First-principles data

* Pb3SnTe4 (space group C2/m, #12): GAM formation energy from the elements -0.27 eV/atom
* VW2C2 (space group Immm, #71): GGA-PBEsol formation energy from the elements -0.22 eV/atom
* NaGaPH (space group P3m1): r²SCAN formation energy from the elements -0.45 eV/atom
* SrPdP (space group I41md, #109): GGA-PBEsol formation energy from the elements -1.03 eV/atom